First-principles data

We ran HSEsol on cubic CaMgAgGa [F-43m, No. 216] and found that its mean density of states in a window of roughly ±0.2 eV centred on EF is 0.404 states/eV per atom and its Fermi-surface average of vF is 8.361 10⁵ m/s.

When the (110) cubic YRhPdIn surface [F-43m, No. 216] (d_slab = 7.0 Å) is calculated with r2SCAN, the mean density of states in a window of roughly ±0.2 eV centred on EF is 0.644 states/eV per atom.

When the (0001) rhombohedral Ag3Ga2 surface [R-3, No. 148] (d_slab = 10.7 Å) is calculated with LDA, the mean density of states in a window of roughly ±0.2 eV centred on EF is 0.287 states/eV per atom.

When the (11-20) surface of La2Pt3NiIn2 [P3m1] (11.4 Å film) is calculated with BEEF-vdW, the mean density of states in a window of roughly ±0.2 eV centred on EF is 0.517 states/eV per atom.

We ran LDA on the (100) surface of InAu2Sb [Pmmn] (4.3 Å film) and found that its mean density of states in a window of roughly ±0.2 eV centred on EF is 0.754 states/eV per atom.

We ran LDA on the (11-20) rhombohedral Pd3Ge4 surface [R-3m, No. 166] (d_slab = 5.9 Å) and found that its mean density of states in a window of roughly ±0.2 eV centred on EF is 0.433 states/eV per atom.

We ran PBEsol on the (100) surface of Ni3Sb [I4/mmm] (7.3 Å film) and found that its mean density of states in a window of roughly ±0.2 eV centred on EF is 1.333 states/eV per atom.

When the (010) orthorhombic TiMo3 surface [Cmmm, No. 65] (d_slab = 11.2 Å) is calculated with PBEsol, the mean density of states in a window of roughly ±0.2 eV centred on EF is 1.038 states/eV per atom.

When the (0001) hexagonal Sr3MnN3 surface [P6_3/m, No. 176] (d_slab = 7.8 Å) is calculated with vdW-DF, the mean density of states in a window of roughly ±0.2 eV centred on EF is 0.563 states/eV per atom, the electron spin polarization in an energy window around EF is 59.36 % and the maximum site-projected spin moment is 1.293 μ_B.

We ran optB86b-vdW on the (001) surface of V3Cu2 [I4/mmm] (20.6 Å film) and found that its mean density of states in a window of roughly ±0.2 eV centred on EF is 0.897 states/eV per atom.

When the (101) tetragonal Ti6CBi2 surface [I4/mmm, No. 139] (d_slab = 19.4 Å) is calculated with WC (remark: doubtful: the average over energy may be far from the value at the Fermi level itself, and can even change the other way), the mean density of states in a window of roughly ±0.2 eV centred on EF is 1.080 states/eV per atom.

When a 2D form of rhombohedral Sc2PTe2 [R-3m, No. 166] (2-layer stack) is calculated with HSE06+D3(BJ), the mean density of states in a window of roughly ±0.2 eV centred on EF is 0.372 states/eV per atom.

We ran r2SCAN+D3(BJ) on a 2D form of monoclinic V2MoSe6 [C2/m, No. 12] (1L) (remark: doubtful: the average over energy may be far from the value at the Fermi level itself, and can even change the other way) and found that its mean density of states in a window of roughly ±0.2 eV centred on EF is 0.298 states/eV per atom.

We ran HISS on the (010) orthorhombic Pt5NiGeSi2 surface [Amm2, No. 38] (d_slab = 11.5 Å) and found that its mean density of states in a window of roughly ±0.2 eV centred on EF is 0.170 states/eV per atom.

When the (001) orthorhombic Ca3MgIn surface [Cmcm, No. 63] (d_slab = 5.4 Å) is calculated with PBEsol, the mean density of states in a window of roughly ±0.2 eV centred on EF is 0.866 states/eV per atom.

We ran HSE06 on the (11-20) rhombohedral WCo surface [R-3m, No. 166] (d_slab = 5.4 Å) and found that its mean density of states in a window of roughly ±0.2 eV centred on EF is 0.418 states/eV per atom, its electron spin polarization in an energy window around EF is -22.99 % and its maximum site-projected spin moment is 1.949 μ_B.

We ran r2SCAN+SOC on the (001) surface of Y4CTe2 [C2/m] (14.6 Å film) and found that its mean density of states in a window of roughly ±0.2 eV centred on EF is 0.580 states/eV per atom.

We ran r2SCAN+rVV10 on the (110) surface of Zr2InAl [P4/mmm] (8.6 Å film) and found that its mean density of states in a window of roughly ±0.2 eV centred on EF is 0.808 states/eV per atom.

We ran PBEsol on the (110) tetragonal Nb3Ni2 surface [I4/mmm, No. 139] (d_slab = 9.0 Å) and found that its mean density of states in a window of roughly ±0.2 eV centred on EF is 1.154 states/eV per atom.

When the (111) cubic YGa3 surface [Pm-3m, No. 221] (d_slab = 14.6 Å) is calculated with r2SCAN, the mean density of states in a window of roughly ±0.2 eV centred on EF is 0.332 states/eV per atom.

We ran N12 on a thin (110)-oriented layer of Ag3Cu (t_film ≈ 8 Å, surface ∥ parent {100}_cubic, outermost Ag → Au) (remark: doubtful) and found that its mean density of states in a window of roughly ±0.2 eV centred on EF is 0.338 states/eV per atom.

When the (100) surface of Ti3Ga [Pmmn] (4.6 Å film) is calculated with HISS, the mean density of states in a window of roughly ±0.2 eV centred on EF is 1.123 states/eV per atom.

We ran SG4 on the (10-10) hexagonal Sc3NiAl5 surface [P-62m, No. 189] (d_slab = 5.8 Å) and found that its mean density of states in a window of roughly ±0.2 eV centred on EF is 1.043 states/eV per atom.

We ran HSE06 on monoclinic Ta2Se3 [P2_1/m, No. 11] and found that its mean density of states in a window of roughly ±0.2 eV centred on EF is 0.323 states/eV per atom.